DFT results

## the gas-phase reaction PMe3 + H2O → PMe2(OH) + CH4
PBE0-D3(BJ) results
remark: not checked against measurements; the barrier from the reactants' complex may be much higher
activation enthalpy at 298 K (one step, from separated reactants): 286.2 kJ/mol
activation entropy at 298 K and 1 bar (one step, from separated reactants): -135 J/(mol K)

## hydroxylated monoclinic HfO$_2$(001) with 7.6 bridging OH/nm², reaction O-H* + O-HfCl3* → (O)2HfCl2* + HCl (later ligand exchange; following O-H* + HfCl4 → O-HfCl3* + HCl; the grafted Hf is bonded to two O and one OH of the surface; one surface proton has also moved), 1.06 nm² cell
r²SCAN+rVV10 results
remark: may be largely strain
zero-point correction to the reaction energy (to the separated products): -0.11 eV

## elementary step SiH$_2$SiH$_2$* → 2 SiH$_2$* on TiSi(210) with Si termination (indexed with b < c < a)
r²SCAN+rVV10//rev-vdW-DF2 results
remark: the same calculation in rev-vdW-DF2 missed its lab check; the saddle has no imaginary mode on a rigid slab
activation barrier from the adsorbed reactant: 0.95 eV

## gaseous Mo(NH2)⁻, quintet, anion of: amidomolybdenum
ωB97X-D3(BJ) results
zero-point energy: 0.628 eV

## first intermediate in the aqueous cleavage of the Si-N bond of Si(NH2)3-NH2 (a cluster model of silicon nitride) by HF with H3O⁺, 3 further explicit waters, etchant at 1 mol/L, its parts already together, associative path; at this point: adduct
B3LYP-D4/C-PCM results
Si-N distance (bond to the leaving group): 1.880 Å
Si-O distance (new bond): 1.814 Å
angle between the new bond and the bond to the leaving group: 89 degrees

## pristine MgO(100) after adsorption of 5.7 HBr/nm², reaction HBr(g) → HBr(surface, split or whole), 1.41 nm² cell
RPBE//r²SCAN+rVV10 results
remark: not checked against measurements; a rebuilt layer, which a real surface needn't reach
mean reaction energy (from zero up to this coverage): -0.72 eV
mean reaction energy (from 2.8 per nm² up to this coverage): -0.62 eV

## antipolar Pbca Hf$_{0.5}$Zr$_{0.5}$O$_2$ (011) slab in vacuum (8 cation layers), indexed on a 10.0 × 5.2 × 5.1 Å cell, Hf and Zr in alternate planes, bare
r²SCAN+rVV10 results
remark: not checked against measurements
mean bond length of O bound to 2 cations (at the face with the higher vacuum level): 2.01 Å
mean Bader charge of O bound to 2 cations (at the face with the higher vacuum level): -1.26 e
mean bond length of O bound to 3 cations (at the face with the higher vacuum level): 2.14 Å
mean Bader charge of O bound to 3 cations (at the face with the higher vacuum level): -1.32 e

## clean Ir(111) surface, Zr atom (bonded to 4 Cl, and to 2 Ir of the surface) of intact adsorbed ZrCl4, coverage 0.98 per nm²
RPBE ΔSCF on r²SCAN+rVV10 geometries results
remark: its lab check passed, but had no case like this; its calibration, in a metal, may not carry over; less sure for a transition metal in a compound
core-level Zr 3d5/2 binding energy (from the Fermi level, calibrated to one measured line): 180.31 eV

## single gas-phase pair of neutral Rh and Hg atoms, lowest electronic state found, classical scattering by the repulsive part of the potential, by centre-of-mass energy
scalar-relativistic CCSD(T) results
remark: not checked against measurements
momentum-transfer cross section (at 100 eV): 5.57 Å²

## amorphous In-Ga-Zn oxide (In:Ga:Zn = 1:3:2), O atom (bonded to 2 Ga and 1 Zn; 3.59 Å from the defect) at interstitial H (charge -1; as a hydroxyl; nearest metals Zn at 2.4 Å, Zn at 2.5 Å, Ga at 2.5 Å, Zn at 2.8 Å and In at 3.1 Å)
r²SCAN results
remark: not checked against measurements; a learned potential made the glass; metals trap two of the electrons, and in HSE06 such forms are almost never as stable as charge +1; includes a lasting rearrangement of the glass; without the cell's charged background, about 0.2 eV higher per unit of positive charge; with the core hole its sign may differ
initial-state O 1s binding-energy shift (relative to its element's mean in the defect-free film): -0.32 eV
initial-state O 1s binding-energy shift (relative to the same atom without the defect): -0.54 eV

## one extra Ca atom in carbon-doped silicon oxide (SiCOH) with a 1:3 methyl-to-Si ratio, Fermi level at mid-gap
r²SCAN results
remark: not checked against measurements; the glass is a bond-switching model
most stable charge state: 2 e

## gaseous SiFClBrI, name: bromochlorofluoroiodosilane
r²SCAN-D4//ωB97X-D3(BJ) results
remark: not checked against measurements
adiabatic electron affinity: 1.42 eV
anion vertical detachment energy: 2.82 eV

## amorphous-phase InGaZnO$_4$, Ga atom (bonded to 4 O; 3.51 Å from the defect) at an O vacancy holding one H (charge -1; as H on metal; the missing O was bonded to 2 In, 1 Ga and 1 Zn; nearest metals In at 1.6 Å, In at 2.0 Å, Zn at 2.2 Å, Ga at 3.3 Å and Ga at 3.4 Å)
HSE06 on r²SCAN geometries results
remark: such values missed their lab check; a learned potential made the glass; metals trap two of the electrons, and in HSE06 such forms are almost never as stable as charge +1
quadrupole coupling C_Q of ⁷¹Ga: -11.5 MHz

## single gas-phase pair of neutral Al and Ru atoms, lowest electronic state found, the interaction energy over the bare nuclei's repulsion
scalar-relativistic r²SCAN results
remark: not checked against measurements
screening function (0.2 Å apart): 0.253
screening function (0.25 Å apart): 0.194
screening function (0.3 Å apart): 0.152
screening function (0.35 Å apart): 0.123
screening function (0.4 Å apart): 0.101
screening function (0.45 Å apart): 0.0820

## the reactant complex of the gas-phase reaction HfCp2Cl2 + Si(OH)(NH2)3 → Hf(OSi(NH2)3)Cp2Cl + HCl, singlet; second reactant: a molecular model of a silanol on nitride; surface modeled: silicon nitride
PBE0-D3(BJ)//ωB97X-D3(BJ) results
remark: not checked against measurements
enthalpy at 298 K relative to the separated reactants: -36.3 kJ/mol

## hexagonal Ti$_2$AlC (P6$_3$/mmc), O interstitial, most stable site, O next to 3 Al and 2 Ti
r²SCAN results
Bader charge of O: -1.79 e
Bader volume of O: 12.5 Å³

## P-4m2 phase of Si$_3$Ge with gallium substituted for 2.08% of its silicon atoms (7.5×10²⁰ dopants per cm³), ordered alloy, periodic array of neutral dopants, site beside 2 Si and 2 Ge, at the undoped r2SCAN lattice, site symmetry mm2, no spin-orbit coupling
LAK on r²SCAN geometries results
remark: not checked against measurements; another form is close in energy, and other methods may prefer it
band velocity relative to the undoped band's (corrected for the array's band folding, at the Fermi surface): 0.99
spectral weight kept by the unfolded band (at the Fermi surface): 89 %
share of the band on Ga (at the Fermi surface): 5.7 %
share of the band on the replaced atom before doping (at the Fermi surface): 1.4 %

## perovskite CaTiO3, (001) film at -1% biaxial strain, space group Pm, pseudocubic axes a ≤ b
r²SCAN+rVV10 results
remark: not checked against measurements; functionals disagree on whether it's polar; the cell is polar, so this may be a frozen ferroelectric's response
ionic polarization from formal charges: 6.5 μC/cm²

## orthorhombic NiSi (Pnma), 0.2 at.% excess Ni
PBEsol + transition-state theory with r²SCAN vibrations results
remark: the same calculation in r2SCAN missed its lab check on diffusion in compounds; a lower path may exist
Arrhenius activation energy at 300 °C of the net-transport (not tracer) diffusivity of Si (along a): 2.32 eV
log10 of the net-transport (not tracer) diffusivity of Si in cm²/s at 100 °C (along a): -33.6
log10 of the net-transport (not tracer) diffusivity of Si in cm²/s at 300 °C (along a): -22.7
log10 of the net-transport (not tracer) diffusivity of Si in cm²/s at 400 °C (along a): -19.6

## surface-bound SiH on the mixed Ru/Si-terminated (110) plane of RuSi with the CsCl crystal structure, 0.97 nm² cell
rev-vdW-DF2 results
remark: the surface itself rearranges
work function (14.4 per nm²): 4.51 eV
mean Bader charge per adsorbate (14.4 per nm²): 0.31 e
work function (16.5 per nm²): 4.33 eV
mean Bader charge per adsorbate (16.5 per nm²): 0.32 e

## Co at the (11$\bar{2}$1)[1$\bar{1}$00] symmetric tilt grain boundary of hcp Ru, substituting on the most compressed Ru site, one solute atom per 0.84 nm²
r²SCAN results
remark: this method missed its lab check
segregation energy from a substitutional site in bulk Ru (negative if bound): -0.13 eV

## gaseous GaFCl2, name: dichlorofluorogallium
CCSD(T)//ωB97X-D3(BJ) results
vertical ionization energy: 12.41 eV

## amorphous gallium zinc oxide (Ga:Zn = 1:1) with self-trapped holes forming a peroxide defect of charge +2, on atoms within a few Å of an O site at the top of the valence band, originally bonded to Ga at 1.81 Å, Zn at 1.88 Å, Zn at 1.96 Å
HSE06 results
remark: a learned potential made the glass; not checked against measurements, and a related check on crystals missed; one site in one model; includes a lasting rearrangement of the glass
transition level below conduction band (+2/0): 2.30 eV
transition level above valence band (+2/0): 0.86 eV

## tetragonal Hf$_2$Si (I4/mcm), complex of one Si atom on an Hf site and one Hf vacancy
RPBE results
remark: the same calculation in r2SCAN missed its lab check on diffusion in compounds; a lower path may exist
migration barrier (in the basal plane): 2.47 eV
activation energy of diffusion, formation plus migration (in the basal plane, stoichiometric crystal at 300 °C): 7.83 eV

## the reaction CHCHC* → CHC* + CH* on Hf/N-terminated HfN(100)
harmonic transition-state theory on RPBE//rev-vdW-DF2 results
remark: the program warned about an electronic state
log10 of the forward rate constant in s⁻¹ (200 °C): -6.1
log10 of the forward rate constant in s⁻¹ (300 °C): -2.7
log10 of the forward rate constant in s⁻¹ (400 °C): -0.3
log10 of the backward rate constant in s⁻¹ (300 °C, per site at unit coverages): 4.0

## Si$_{44}$N$_{62}$H$_{26}$ model of a-SiN:H with 20% hydrogen content, reaction Si-H + HBr → Si-Br + H2 of one molecule with one Si-H bond, at one 1.48 Å bond picked for a low transition state, with the attacked Si bonded to H at 1.48, N at 1.72, N at 1.73 and N at 1.75 Å, and the leaving H to 1 Si, with the molecule beside it, before it reacts
r²SCAN+rVV10 results
remark: the glass is a bond-switching model
distance from the attacked Si to the leaving H: 1.48 Å
distance from the attacked Si to the molecule's Br: 4.90 Å
distance from the molecule's Br to the transferred H: 1.48 Å
distance from the leaving H to the transferred H: 4.14 Å

## initial complex formed between RhCl3 and HI in the gas phase before protolytic cleavage to RhCl2I and HCl, in the singlet electronic state
ωB97X-D3(BJ) results
H-Cl distance (bond that the reaction forms): 3.72 Å
H-Cl Mayer bond order (bond that the reaction forms): 0.00

## SiH$_2$⁻ formation through loss of neutral OH in DEA to gaseous SiH$_2$(OH)
ωB97M-V//ωB97X-D3(BJ) results
remark: not checked against measurements
thermochemical threshold energy at 0 K: 3.14 eV

## rearranged FeO$_2$⁺ → FeO + O⁺ (gas phase)
ωB97M-V//ωB97X-D3(BJ) results
remark: not checked against measurements; unsure, as CCSD(T) disagrees; spin-contaminated; lacks the spin-orbit correction
dissociation energy at 0 K: 8.26 eV

## WSi2 (I4/mmm), randomly placed C atoms on Si sites, 5.8 per 100 lattice sites, or 9% of the Si sites
PBEsol results
remark: many defects may have changed form on relaxing; some light atoms bonded to each other
density of states at the Fermi level: 0.19 states/(eV atom)

## gas-phase reaction MoF4 → MoF3 + F
CCSD(T)//PBE0-D3(BJ) results
reaction enthalpy at 298 K: 426.5 kJ/mol

## one Sc atom on a perfect, vacancy-free 1H-WS$_2$ ML sheet (freestanding)
r²SCAN+rVV10 results
remark: this method missed its lab check
binding energy (at its deepest site, against the free atom, positive if bound): 1.87 eV
energy relative to the free atom (at the transition state for passing through): 2.01 eV
energy relative to bulk Sc (at its deepest site): 2.33 eV
energy relative to bulk Sc (at the transition state for passing through): 6.21 eV